Calculated properties

We ran optB88-vdW on trigonal In$_{3}$GaPAs$_{3}$ (space group P3m1, no. 156) and found that its volume is 28 A^3/atom.